First-principles data

At the r²SCAN+rVV10 level, ordered WTe1.25Se0.75 (Cm) shows a ΔEf of -0.26 eV atom⁻¹.

According to PBEsol, Sr2Ca2Mg2AsP3 (Cm) (remark: doubtful) has a mean clamped-ion dielectric constant of 8.590 and a static refractive index n(0) averaged over directions of 2.931.

According to TASK, Li4TiSnN4 (lithium titanium tin nitride) (C2/m) has a hole effective mass (harmonic mean over directions) of 0.633 m_e.

At the r2SCAN level, Zr6ScGa2O3 (zirconium scandium gallium oxide) (C2/m) shows a mean bond length between the O site and its 6 nearest neighbours of 2.295 Å.

At the BEEF-vdW level, intermetallic CaLaInSn (F-43m) shows an elastic constant C44 of 30.84 GPa and a Poisson's ratio (Voigt–Reuss–Hill average) of 0.315.

According to MACE-MPA-0 (machine-learned potential), Cd2GeO4 (I-42m) has a lowest optical phonon frequency at Γ (imaginary shown as negative) of 82.88 cm⁻¹.

At the HSE06 level, La3As2S (P-3m1) (remark: without LO-TO splitting) shows a highest phonon wavenumber at q = 0 (without LO–TO splitting) of 225 cm⁻¹.

According to rSCAN, Ba2SiTe4 (P21/m) has a calculated band gap of 1.50 eV.